| Compound | Method | Remark | Result |
|---|---|---|---|
| GaAs–Al0.0625Ga0.9375P0.625Sb0.375 heterointerface (substrate: GaAs(001)) | HSE06 + SOC | - | conduction band discontinuity ΔEc (positive if higher in Al0.0625Ga0.9375P0.625Sb0.375) 0.356 eV; valence band discontinuity ΔEv (positive if higher in GaAs) -0.251 eV; calculated Eg(GaAs) 1.304 eV; calculated Eg(Al0.0625Ga0.9375P0.625Sb0.375) 1.409 eV |
| ZrNi2Ga deposited on diamond(110) | r2SCAN with HSE06 band edges | this method failed its lab check | n-type barrier height 4.11 eV; p-type barrier height 1.19 eV |
| I-42m Cu2CdSnTe4(101) on Pnma CsPbBr3(010) | r2SCAN+rVV10 with HSE06 band edges | - | valence band discontinuity ΔEv (positive if higher in Cu2CdSnTe4) 0.95 eV |
| I-42d CuGaS2(110) on F-43m GaP(110) | r2SCAN+rVV10 with dielectric-dependent hybrid r2SCAN band edges | - | valence band discontinuity ΔEv (positive if higher in CuGaS2) -0.08 eV |